DFT (PBEsol) gives Ti$_{2}$PtAl$_{3}$ (space group P3m1) a wavenumber of the lowest-lying optical phonon at the Brillouin zone centre (negative if imaginary) of 55.61 cm⁻¹.